Computed values

With r2SCAN meta-GGA, we obtain for Ga6As5N (space group P31m) a density of 5.481 g/cm³, a mean distance to the nearest neighbour of 2.242 Å, a lattice constant a of 6.675 Å, a lattice constant c of 6.335 Å, a mean distance from N to its 4 nearest neighbours of 2.008 Å and a mean distance from As to its 4 nearest neighbours of 2.451 Å.
With r2SCAN meta-GGA, we obtain for Cd3Hg2SeTe4 (space group I-4m2) a density of 6.461 g/cm³, a mean distance to the nearest neighbour of 2.798 Å, a lattice constant a of 4.606 Å, a lattice constant c of 32.17 Å and a mean distance from the Hg site to its 4 nearest neighbours of 2.775 Å.
Calculations on MgTaNi2 (space group P4/mmm) with r2SCAN meta-GGA yield a density of 9.050 g/cm³, a mean distance to the nearest neighbour of 2.617 Å, a lattice constant a of 3.085 Å, a lattice constant c of 6.220 Å and a mean distance from the Ni site to its 12 nearest neighbours of 2.781 Å.
Calculations on Sr2CaB2O6 (space group C2/m) with r2SCAN meta-GGA yield a density of 4.006 g/cm³, a mean distance to the nearest neighbour of 1.687 Å, a lattice constant a of 9.280 Å, a lattice constant b of 5.286 Å, a lattice constant c of 6.438 Å and a β of the conventional cell of 119.1 °.
Calculations on Nb3WSn2 (space group Amm2) with r2SCAN meta-GGA yield a density of 10.41 g/cm³, a mean distance to the nearest neighbour of 2.852 Å, a lattice constant a of 4.954 Å, a lattice constant b of 4.952 Å, a lattice constant c of 9.104 Å and a mean distance from the W site to its 14 nearest neighbours of 3.088 Å.
Calculations on Zr5Pt3 (space group P-4m2) with r2SCAN meta-GGA yield a density of 11.31 g/cm³, a mean distance to the nearest neighbour of 2.733 Å, a lattice constant a of 5.341 Å, a lattice constant c of 5.357 Å and a mean distance from the Zr site to its first shell of neighbours of 2.743 Å.
Calculations on Hf3PbO8 (space group I-42m) with r2SCAN meta-GGA yield a density of 10.43 g/cm³, a mean distance to the nearest neighbour of 2.073 Å, a lattice constant a of 5.115 Å, a lattice constant c of 10.60 Å and a mean distance from Hf to its 4 nearest neighbours of 2.075 Å.
Calculations on Hg4Si3GeSe4 (space group Cm) with GGA-PBEsol yield a density of 7.797 g/cm³, a mean distance to the nearest neighbour of 2.619 Å, a lattice constant a of 10.77 Å, a lattice constant b of 7.067 Å, a lattice constant c of 7.133 Å and a β of the conventional cell of 90.25 °.
With HSE06 hybrid DFT, we obtain for LuAuOS (space group Cmme) a density of 10.13 g/cm³, a mean distance to the nearest neighbour of 2.308 Å, a lattice constant a of 5.505 Å, a lattice constant b of 5.531 Å, a lattice constant c of 9.047 Å and a mean distance from the Lu site to its 4 nearest neighbours of 2.218 Å.
Calculations on MgCd2Sb2 (space group P-3m1) with r2SCAN meta-GGA yield a density of 6.117 g/cm³, a mean distance to the nearest neighbour of 2.939 Å, a lattice constant a of 4.560 Å, a lattice constant c of 7.427 Å and a mean distance from the Sb site to its 7 nearest neighbours of 2.993 Å.
With HSE06 hybrid DFT, we obtain for RbAgCl2 (space group P4/nmm) a density of 3.542 g/cm³, a mean distance to the nearest neighbour of 2.756 Å, a lattice constant a of 5.035 Å, a lattice constant c of 9.773 Å and a mean distance from the Ag site to its 5 nearest neighbours of 2.671 Å.
With r2SCAN+rVV10, we obtain for Ca3Bi2Se6 (space group R-3m) a density of 5.580 g/cm³, a mean distance to the nearest neighbour of 2.911 Å, a lattice constant a of 4.166 Å, a lattice constant c of 60.11 Å and a mean distance from the Ca site to its 6 nearest neighbours of 2.947 Å.
With r2SCAN meta-GGA, we obtain for ordered GaAs0.8Sb0.2 (space group R3m) a density of 5.342 g/cm³, a mean distance to the nearest neighbour of 2.468 Å, a lattice constant a of 4.075 Å, a lattice constant c of 49.94 Å and a mean distance from the Ga site to its 4 nearest neighbours of 2.497 Å.
Calculations on NSe2O (space group P-1) with r2SCAN+D3(BJ) yield a density of 4.015 g/cm³, a mean distance to the nearest neighbour of 1.711 Å, a lattice constant a of 4.164 Å, a lattice constant b of 7.879 Å and a mean distance from the Se site to its first shell of neighbours of 1.730 Å.
With r2SCAN meta-GGA, we obtain for CsMgAuSeS (space group C2/m) a density of 5.348 g/cm³, a mean distance to the nearest neighbour of 2.649 Å, a lattice constant a of 14.43 Å, a lattice constant b of 6.514 Å, a lattice constant c of 6.147 Å and a β of the conventional cell of 90.35 °.
With r2SCAN meta-GGA, we obtain for MgScPt (space group I4mm) a density of 7.846 g/cm³, a mean distance to the nearest neighbour of 2.783 Å, a lattice constant a of 3.440 Å, a lattice constant c of 9.453 Å and a mean distance from the Pt site to its 8 nearest neighbours of 2.814 Å.
With r2SCAN+D3(BJ), we obtain for ordered SnS1.75Se0.25 (space group Cm) a density of 4.573 g/cm³, a mean distance to the nearest neighbour of 2.580 Å, a lattice constant a of 24.19 Å, a lattice constant b of 3.681 Å, a lattice constant c of 6.372 Å and a β of the conventional cell of 95.04 °.
With HSE06 hybrid DFT, we obtain for Pb6SeSTe4 (space group C2/m) a density of 8.006 g/cm³, a mean distance to the nearest neighbour of 3.142 Å, a lattice constant a of 23.39 Å, a lattice constant b of 4.500 Å, a lattice constant c of 7.795 Å and a β of the conventional cell of 109.5 °.
Experiment gives unstrained MgTe (wurtzite, P63mc) a density of 3.85 g/cm³. With r2SCAN meta-GGA, we obtain for magnesium telluride (MgTe) (space group F-43m) (+0.8% equibiaxial strain in (001)) a density of 3.723 g/cm³, a mean distance to the nearest neighbour of 2.803 Å, a shortest distance from Te to its first shell of neighbours of 2.803 Å, a longest distance from Te to its first shell of neighbours of 2.803 Å and a strain normal to the (001) plane of -1.072 %.
With r2SCAN meta-GGA, we obtain for Li2TiCrS4 (space group P2/m) a density of 3.091 g/cm³, a mean distance to the nearest neighbour of 2.488 Å, a lattice constant a of 6.156 Å, a lattice constant b of 3.525 Å, a lattice constant c of 6.324 Å and a β of the conventional cell of 108.7 °.
With r2SCAN meta-GGA, we obtain for titanium orthosilicate (TiSiO4) (space group I-4m2) a density of 3.869 g/cm³, a mean distance to the nearest neighbour of 1.794 Å, a lattice constant a of 3.597 Å, a lattice constant c of 9.283 Å and a mean distance from the Si site to its 6 nearest neighbours of 1.796 Å.
Calculations on Pt2TeSSe2 (space group C2/m) with r2SCAN+D3(BJ) yield a density of 8.864 g/cm³, a mean distance to the nearest neighbour of 2.487 Å, a lattice constant a of 10.95 Å, a lattice constant b of 7.464 Å, a lattice constant c of 8.428 Å and a β of the conventional cell of 129.7 °.
When unstrained MgO2 (Pa-3) is measured, the density is 3.3 g/cm³. With r2SCAN meta-GGA, we obtain for MgO2 (space group Pa-3) (-3% biaxial strain in the (001) plane) a density of 3.469 g/cm³, a mean distance to the nearest neighbour of 1.666 Å, a shortest distance from Mg to its first shell of neighbours of 2.021 Å, a longest distance from Mg to its first shell of neighbours of 2.086 Å and a strain normal to the (001) plane of 1.934 %.
Calculations on TaNbCu2Si4 (space group P4mm) with r2SCAN meta-GGA yield a density of 7.657 g/cm³, a mean distance to the nearest neighbour of 2.491 Å, a lattice constant a of 3.574 Å, a lattice constant c of 8.715 Å and a mean distance from the Ta site to its 12 nearest neighbours of 2.759 Å.
Calculations on Li3Y2ScS3Te3 (space group P31m) with r2SCAN meta-GGA yield a density of 3.884 g/cm³, a mean distance to the nearest neighbour of 2.555 Å, a lattice constant a of 7.190 Å, a lattice constant c of 6.901 Å, a mean distance from Y to its 3 nearest neighbours of 2.729 Å and a mean distance from Sc to its 3 nearest neighbours of 2.590 Å.
Calculations on Sc2AlSi2 (space group Immm) with r2SCAN meta-GGA yield a density of 3.285 g/cm³, a mean distance to the nearest neighbour of 2.576 Å, a lattice constant a of 3.930 Å, a lattice constant b of 5.518 Å, a lattice constant c of 8.067 Å and a mean distance from the Sc site to its 15 nearest neighbours of 3.120 Å.
Calculations on Cu2MgSiSe2Te2 (space group C2) with r2SCAN meta-GGA yield a density of 4.971 g/cm³, a mean distance to the nearest neighbour of 2.436 Å, a lattice constant a of 12.67 Å, a lattice constant b of 5.919 Å, a lattice constant c of 5.902 Å and a β of the conventional cell of 116.6 °.
Calculations on HfTaWMo (space group Pmmm) with r2SCAN meta-GGA yield a density of 15.26 g/cm³, a mean distance to the nearest neighbour of 2.808 Å, a lattice constant a of 3.258 Å, a lattice constant b of 4.573 Å, a lattice constant c of 4.669 Å and a mean distance from the Hf site to its 8 nearest neighbours of 2.827 Å.
Calculations on CaAl2TiO6 (space group R-3) with r2SCAN meta-GGA yield a density of 3.364 g/cm³, a mean distance to the nearest neighbour of 1.925 Å, a lattice constant a of 4.951 Å, a lattice constant c of 16.59 Å and a mean distance from the Ca site to its 6 nearest neighbours of 2.377 Å.
Calculations on AlIn3Sn2S2 (space group C2) with HSE06 hybrid DFT yield a density of 4.747 g/cm³, a mean distance to the nearest neighbour of 2.557 Å, a lattice constant a of 13.83 Å, a lattice constant b of 6.274 Å, a lattice constant c of 5.949 Å and a β of the conventional cell of 114.3 °.
With r2SCAN meta-GGA, we obtain for Nb6C2N (space group P312) a density of 7.937 g/cm³, a mean distance to the nearest neighbour of 2.173 Å, a lattice constant a of 5.387 Å, a lattice constant c of 4.958 Å, a mean distance from N to its 6 nearest neighbours of 2.168 Å and a mean distance from C to its 6 nearest neighbours of 2.189 Å.
With r2SCAN meta-GGA, we obtain for Au3In (space group Pmmn) (external pressure of 6 GPa) a density of 16.60 g/cm³ and a change in volume of -4.134 %.